Simulation summary

| Formula | Case | Theory | Remark | Result |
|---|---|---|---|---|
| GaN (P63mc) at a doping level of 2.7×10²¹ cm⁻³ (6.25% substitution of Ga by Hg) | without spin-orbit coupling, periodic arrangement of neutral dopant atoms, undoped bulk r2SCAN cell dimensions | r2SCAN | not checked against measurements | net magnetic moment per dopant 1 μ_B; local magnetic moment of Hg 0.10 μ_B; magnetization on the sites adjacent to Hg 0.66 μ_B |
| tungsten-doped rutile GeO₂ (P42/mnm), 6.25% Ge-site substitution, 2.2×10²¹ cm⁻³ | periodic array of neutral dopants, undoped r2SCAN lattice, site symmetry mmm, no SOC | r2SCAN | not checked against measurements; another form is close in energy, and other methods may prefer it; dopant states pin the Fermi level, so the carrier count is an estimate | net magnetic moment per dopant 1.96 μ_B; local magnetic moment of W 1.47 μ_B; magnetization on the sites adjacent to W 0.05 μ_B |
| crystalline InGaZnO₄ (R3m) at a substitutional Ce doping level of 1.4×10²¹/cm³ (Zn-site fraction 11.1%) | Ga and Zn each in their own layers, supercell of neutral dopants, lattice constants from undoped r2SCAN, m dopant site | r2SCAN | not checked against measurements | net magnetic moment per dopant 0.90 μ_B |
| Mo-substituted Zn₂SnO₄ (P₄₁₂₂) (3.12% Zn-site substitution, [Mo] = 7.7×10²⁰ cm⁻³) | neutral dopant in a periodic supercell, site coordinated by 6 O, undoped r2SCAN lattice parameters, without SOC | LAK on r2SCAN geometries | not checked against measurements | net magnetic moment per dopant 3.02 μ_B; local magnetic moment of Mo 2.53 μ_B; magnetization on the sites adjacent to Mo 0.14 μ_B |
| SiGe (space group F-43m) doped with V to 1.5×10²¹ cm⁻³ (6.25% substitution of Si) | ordered alloy, neutral dopants in a periodic supercell, undoped r2SCAN lattice parameters, without SOC | LAK on r2SCAN geometries | not checked against measurements | net magnetic moment per dopant 2.8 μ_B; local magnetic moment of V 2.29 μ_B; magnetization on the sites adjacent to V -0.08 μ_B |
| magnesium-doped Si₃Ge (P-4m2) containing 7.5×10²⁰ cm⁻³ of substitutional Mg_Si (2.08% of that sublattice) | ordered-alloy crystal, periodically repeated neutral dopant, C2v site next to 2 Si and 2 Ge, fixed undoped r2SCAN cell, no spin–orbit coupling | HSE06 on r2SCAN geometries | not checked against measurements; unreliable, as the coarse k-mesh may polarize the carriers falsely; its carriers are neither clearly free nor bound | net magnetic moment per dopant 0.80 μ_B; local magnetic moment of Mg 0.02 μ_B; magnetization on the sites adjacent to Mg 0.20 μ_B |
| HfS₂:Nb (space group P-3m1) with Nb substituting 11.1% of Hf, [Nb_Hf] = 1.7×10²¹ cm⁻³ | layered bulk crystal, periodic neutral dopants, pristine r2SCAN+rVV10 cell, no SOC | r2SCAN on r2SCAN+rVV10 geometries | not checked against measurements; its carriers are neither clearly free nor bound | net magnetic moment per dopant 1 μ_B; local magnetic moment of Nb 0.60 μ_B; magnetization on the sites adjacent to Nb 0.01 μ_B |
| 2H-MoS₂ (space group P63/mmc) with Tc replacing 4.17% of the Mo atoms (7.7×10²⁰ cm⁻³) | bulk vdW solid, neutral dopant array, undoped-host lattice parameters from r2SCAN+rVV10, site point group mm2, SOC off | r2SCAN on r2SCAN+rVV10 geometries | not checked against measurements; another form is close in energy, and other methods may prefer it | net magnetic moment per dopant 0.99 μ_B; local magnetic moment of Tc 0.46 μ_B; magnetization on the sites adjacent to Tc 0.09 μ_B |
| diamond (Fd-3m) with Ga on 0.781% of the C sites (1.4×10²¹ cm⁻³) | periodic array of neutral dopants, at the undoped r2SCAN lattice, no spin-orbit coupling | LAK on r2SCAN geometries | not checked against measurements; its carriers are neither clearly free nor bound | net magnetic moment per dopant 0.78 μ_B; local magnetic moment of Ga 0.13 μ_B; magnetization on the sites adjacent to Ga 0.23 μ_B |
| AlAs (space group F-43m) doped with Sn to 1.4×10²¹ cm⁻³ (6.25% substitution of Al) | without spin-orbit coupling, periodic arrangement of neutral dopant atoms, undoped bulk r2SCAN cell dimensions | HSE06 on r2SCAN geometries | not checked against measurements; unreliable, as the coarse k-mesh may polarize the carriers falsely | net magnetic moment per dopant 0.74 μ_B; local magnetic moment of Sn 0.07 μ_B; magnetization on the sites adjacent to Sn 0.08 μ_B |
| 4H-SiC (P63mc) with Mg on 2.78% of the Si sites (1.3×10²¹ cm⁻³) | periodic array of neutral dopants, site beside 4 C (quasi-cubic), at the undoped r2SCAN lattice, site symmetry 3m, no spin-orbit coupling | LAK on r2SCAN geometries | not checked against measurements; another form is close in energy, and other methods may prefer it | net magnetic moment per dopant 2 μ_B; local magnetic moment of Mg 0.06 μ_B; magnetization on the sites adjacent to Mg 0.74 μ_B |
| P-4m2 phase of Si₃Ge with vanadium substituted for 6.25% of its germanium atoms (7.5×10²⁰ dopants per cm³) | ordered alloy, neutral dopants in a periodic supercell, undoped r2SCAN lattice parameters, without SOC | r2SCAN | not checked against measurements | net magnetic moment per dopant 1.04 μ_B; local magnetic moment of V 1.23 μ_B; magnetization on the sites adjacent to V -0.13 μ_B |
| heavily doped InAs (F-43m) with 1.56% substitution of As by Sn ([Sn] = 2.8×10²⁰ cm⁻³) | ordered neutral dopants, r2SCAN+rVV10 lattice parameters of the pristine host, spin-orbit coupling neglected | LAK on r2SCAN geometries | not checked against measurements; its carriers are neither clearly free nor bound | net magnetic moment per dopant 0.27 μ_B; local magnetic moment of Sn 0.04 μ_B; magnetization on the sites adjacent to Sn 0.02 μ_B |